Task: estimate the r2SCAN with a full core hole result for an O atom (neighbours Ga at 1.85 Å (which has 5 O), Ga at 1.94 Å (5 O), In at 2.14 Å (6 O)) in amorphous indium gallium oxide with an atomic In:Ga ratio of 1:2 (defect-free quenched configuration #3, spectral broadening 1 eV, measured ZnO peak used as the energy calibration standard) (remark: not checked against measurements; a learned potential made the glass).
Answer: O K-edge absorption intensity at the top of peak 1 of 3 (as a cross section) 1.13 Mb, oxygen K-edge photoabsorption cross section at peak 2 of 3 0.76 Mb and O K-edge absorption cross section at the 3rd of 3 peaks 0.53 Mb

Task: estimate the r2SCAN with a full core hole result for an O atom (neighbours Ga at 1.87 Å (which has 4 O), Zn at 2.02 Å (4 O), Ga at 2.15 Å (5 O), Zn at 2.20 Å (4 O)) in amorphous mixed oxide of indium, gallium and zinc in the atomic proportions 1:4:1 (defect-free quenched configuration #4, spectral broadening 1 eV, measured ZnO peak used as the energy calibration standard) (remark: not checked against measurements; a learned potential made the glass).
Answer: O K-edge absorption intensity at the top of peak 1 of 3 (as a cross section) 1.56 Mb, oxygen K-edge photoabsorption cross section at peak 2 of 3 0.67 Mb and O K-edge absorption cross section at the 3rd of 3 peaks 0.45 Mb

Task: estimate the r2SCAN with half a core hole result for an O atom (neighbours In at 2.09 Å (which has 5 O), In at 2.11 Å (6 O), In at 2.28 Å (6 O), In at 2.46 Å (6 O)) in amorphous indium gallium oxide with an atomic In:Ga ratio of 2:1 (defect-free quenched configuration #6, spectral broadening 1 eV, measured ZnO peak used as the energy calibration standard) (remark: not checked against measurements; a learned potential made the glass).
Answer: O K-edge absorption intensity at the top of peak 1 of 4 (as a cross section) 1.26 Mb, oxygen K-edge photoabsorption cross section at peak 2 of 4 0.77 Mb, O K-edge absorption cross section at the 3rd of 4 peaks 0.89 Mb and O K-edge XAS intensity at the top of peak 4 of 4 (as a cross section) 0.54 Mb

Q: What does r2SCAN with half a core hole give for an O atom (neighbours Ga at 1.91 Å (which has 4 O), Ga at 1.93 Å (4 O), Ga at 2.00 Å (4 O); 2.1 Å from the defect) at an O vacancy (charge +2; the missing O was bonded to 3 Ga; nearest metals Ga at 1.9 Å, Ga at 2.8 Å, Ga at 2.9 Å, Ga at 3.1 Å and Ga at 3.6 Å) in amorphous Ga-Zn oxide (Ga:Zn = 5:1) (1 eV broadening, energy scale calibrated to ZnO's measured peak) (remark: not checked against measurements; a learned potential made the glass; includes a lasting rearrangement of the glass)?
A: The O K-edge absorption intensity at the top of peak 1 of 2 (as a cross section) is 1.43 Mb and the oxygen K-edge photoabsorption cross section at peak 2 of 2 is 0.74 Mb.

Q: What does r2SCAN with a full core hole give for an O atom (neighbours Ga at 1.86 Å (which has 5 O), Ga at 1.87 Å (4 O), Ga at 1.94 Å (4 O)) in amorphous gallium zinc oxide with an atomic Ga:Zn ratio of 2:1 (defect-free quenched configuration #3, spectral broadening 1 eV, measured ZnO peak used as the energy calibration standard) (remark: not checked against measurements; a learned potential made the glass)?
A: The O K-edge absorption intensity at the top of peak 1 of 3 (as a cross section) is 1.20 Mb, the oxygen K-edge photoabsorption cross section at peak 2 of 3 is 1.00 Mb and the O K-edge absorption cross section at the 3rd of 3 peaks is 0.46 Mb.

Task: estimate the LAK with a full core hole on r2SCAN geometries result for an O atom (of a hydroxyl; neighbours In at 2.21 Å (which has 6 O), In at 2.22 Å (6 O), Ga at 2.23 Å (5 O); H at 0.965 Å; 0.96 Å from the defect) at interstitial H (charge +1; as a hydroxyl; nearest metals Ga at 2.6 Å, In at 2.7 Å, In at 2.7 Å, Ga at 3.0 Å and Zn at 3.4 Å) in InGaZnO4 in the amorphous state (1 eV smearing, energy calibration from the experimental ZnO peak position) (remark: not checked against measurements; a learned potential made the glass; includes a lasting rearrangement of the glass).
Answer: O K-edge absorption intensity at the top of peak 1 of 3 (as a cross section) 1.31 Mb, oxygen K-edge photoabsorption cross section at peak 2 of 3 1.06 Mb and O K-edge absorption cross section at the 3rd of 3 peaks 0.52 Mb

Task: estimate the r2SCAN with a full core hole result for the mean spectrum of 8 random O atoms in amorphous In-Ga-Zn oxide (In:Ga:Zn = 4:1:1) (defect-free, quenched sample 5, 1 eV broadening, energy scale calibrated to ZnO's measured peak) (remark: not checked against measurements; a learned potential made the glass).
Answer: O K-edge absorption intensity at the top of peak 1 of 2 (as a cross section) 0.97 Mb and oxygen K-edge photoabsorption cross section at peak 2 of 2 0.81 Mb

Task: estimate the r2SCAN with a full core hole result for an O atom (neighbours Ga at 1.81 Å (which has 4 O), Zn at 2.01 Å (3 O), In at 2.43 Å (6 O), In at 2.51 Å (6 O); 3.15 Å from the defect) at an O vacancy (charge 0; the missing O was bonded to 3 In and 1 Zn; nearest metals In at 1.7 Å, Zn at 1.8 Å, In at 2.1 Å, In at 2.6 Å and Zn at 3.5 Å) in amorphous mixed oxide of indium, gallium and zinc in the atomic proportions 2:1:2 (1 eV smearing, energy calibration from the experimental ZnO peak position) (remark: not checked against measurements; a learned potential made the glass).
Answer: O K-edge absorption intensity at the top of peak 1 of 2 (as a cross section) 1.06 Mb and oxygen K-edge photoabsorption cross section at peak 2 of 2 0.67 Mb

Task: estimate the r2SCAN with a full core hole result for an O atom (neighbours Zn at 1.86 Å (which has 4 O), In at 2.03 Å (5 O), In at 2.12 Å (5 O); 2.11 Å from the defect) at an O vacancy (charge +2; the missing O was bonded to 3 In; nearest metals In at 2.1 Å, In at 2.1 Å, In at 2.7 Å, Zn at 3.0 Å and In at 3.8 Å) in amorphous indium zinc oxide with an atomic In:Zn ratio of 5:1 (1 eV smearing, energy calibration from the experimental ZnO peak position) (remark: not checked against measurements; a learned potential made the glass).
Answer: O K-edge absorption intensity at the top of peak 1 of 2 (as a cross section) 1.09 Mb and oxygen K-edge photoabsorption cross section at peak 2 of 2 0.72 Mb

Task: estimate the r2SCAN with a full core hole result for an O atom (neighbours Ga at 1.86 Å (which has 5 O), Ga at 1.87 Å (4 O), Ga at 1.90 Å (5 O); 3.82 Å from the defect) at an O vacancy (charge 0; the missing O was bonded to 3 Ga; nearest metals Ga at 1.5 Å, Ga at 1.8 Å, Ga at 2.1 Å, Ga at 3.2 Å and Ga at 3.5 Å) in amorphous indium gallium oxide with an atomic In:Ga ratio of 1:5 (1 eV smearing, energy calibration from the experimental ZnO peak position) (remark: not checked against measurements; a learned potential made the glass).
Answer: O K-edge absorption intensity at the top of peak 1 of 5 (as a cross section) 1.03 Mb, oxygen K-edge photoabsorption cross section at peak 2 of 5 0.95 Mb, O K-edge absorption cross section at the 3rd of 5 peaks 0.98 Mb, O K-edge XAS intensity at the top of peak 4 of 5 (as a cross section) 0.89 Mb and O K-edge XAS intensity at the top of peak 5 of 5 (as a cross section) 0.33 Mb

Q: What does r2SCAN with a full core hole give for an O atom (neighbours Ga at 1.83 Å (which has 4 O), Zn at 1.90 Å (4 O), Zn at 1.96 Å (5 O)) in amorphous gallium zinc oxide with an atomic Ga:Zn ratio of 1:2 (defect-free quenched configuration #3, spectral broadening 1 eV, measured ZnO peak used as the energy calibration standard) (remark: not checked against measurements; a learned potential made the glass)?
A: The O K-edge absorption intensity at the top of peak 1 of 3 (as a cross section) is 1.20 Mb, the oxygen K-edge photoabsorption cross section at peak 2 of 3 is 1.13 Mb and the O K-edge absorption cross section at the 3rd of 3 peaks is 0.52 Mb.

Q: What does LAK with a full core hole on r2SCAN geometries give for an O atom (neighbours In at 2.04 Å (which has 5 O), In at 2.10 Å (5 O), In at 2.10 Å (5 O); 3.03 Å from the defect) at an O vacancy (charge +2; the missing O was bonded to 4 In and 1 Zn; nearest metals Zn at 2.3 Å, In at 2.4 Å, In at 2.4 Å, In at 2.5 Å and In at 2.8 Å) in amorphous indium zinc oxide with an atomic In:Zn ratio of 2:1 (1 eV smearing, energy calibration from the experimental ZnO peak position) (remark: not checked against measurements; a learned potential made the glass; includes a lasting rearrangement of the glass)?
A: The O K-edge absorption intensity at the top of peak 1 of 4 (as a cross section) is 0.93 Mb, the oxygen K-edge photoabsorption cross section at peak 2 of 4 is 0.63 Mb, the O K-edge absorption cross section at the 3rd of 4 peaks is 0.72 Mb and the O K-edge XAS intensity at the top of peak 4 of 4 (as a cross section) is 0.31 Mb.

Q: What does r2SCAN with a full core hole give for an O atom (neighbours Ga at 1.83 Å (which has 4 O), In at 2.10 Å (5 O), In at 2.19 Å (6 O)) in amorphous mixed oxide of indium, gallium and zinc in the atomic proportions 10:1:1 (defect-free quenched configuration #7, spectral broadening 1 eV, measured ZnO peak used as the energy calibration standard) (remark: not checked against measurements; a learned potential made the glass)?
A: The O K-edge absorption intensity at the top of peak 1 of 2 (as a cross section) is 1.18 Mb and the oxygen K-edge photoabsorption cross section at peak 2 of 2 is 0.81 Mb.

Task: estimate the r2SCAN with half a core hole result for an O atom (neighbours Zn at 1.97 Å (which has 4 O), Zn at 2.00 Å (4 O), Zn at 2.03 Å (4 O), Zn at 2.15 Å (4 O); 2.53 Å from the defect) at an O vacancy (charge +2; the missing O was bonded to 4 Zn; nearest metals Zn at 2.2 Å, Zn at 2.4 Å, Zn at 2.5 Å, Zn at 2.8 Å and Zn at 3.5 Å) in amorphous In-Zn oxide (In:Zn = 1:3) (1 eV broadening, energy scale calibrated to ZnO's measured peak) (remark: not checked against measurements; a learned potential made the glass).
Answer: O K-edge absorption intensity at the top of peak 1 of 2 (as a cross section) 1.29 Mb and oxygen K-edge photoabsorption cross section at peak 2 of 2 0.56 Mb

Q: What does r2SCAN with a full core hole give for an O atom (neighbours Ga at 1.92 Å (which has 5 O), Zn at 1.94 Å (4 O), In at 2.10 Å (6 O)) in amorphous mixed oxide of indium, gallium and zinc in the atomic proportions 2:1:3 (defect-free quenched configuration #1, spectral broadening 1 eV, measured ZnO peak used as the energy calibration standard) (remark: not checked against measurements; a learned potential made the glass)?
A: The O K-edge absorption intensity at the top of peak 1 of 4 (as a cross section) is 1.16 Mb, the oxygen K-edge photoabsorption cross section at peak 2 of 4 is 0.63 Mb, the O K-edge absorption cross section at the 3rd of 4 peaks is 0.70 Mb and the O K-edge XAS intensity at the top of peak 4 of 4 (as a cross section) is 0.50 Mb.

Task: estimate the LAK with a full core hole on r2SCAN geometries result for an O atom (neighbours Zn at 2.02 Å (which has 4 O), Zn at 2.02 Å (4 O), Zn at 2.05 Å (4 O), In at 2.15 Å (5 O); 1.66 Å from the defect) at an O vacancy (charge +2; the missing O was bonded to 1 In and 3 Zn; nearest metals Zn at 1.8 Å, In at 2.5 Å, Zn at 2.5 Å, Zn at 2.6 Å and In at 3.3 Å) in amorphous indium zinc oxide with an atomic In:Zn ratio of 1:2 (1 eV smearing, energy calibration from the experimental ZnO peak position) (remark: not checked against measurements; a learned potential made the glass; includes a lasting rearrangement of the glass).
Answer: O K-edge absorption intensity at the top of peak 1 of 3 (as a cross section) 0.83 Mb, oxygen K-edge photoabsorption cross section at peak 2 of 3 0.84 Mb and O K-edge absorption cross section at the 3rd of 3 peaks 0.40 Mb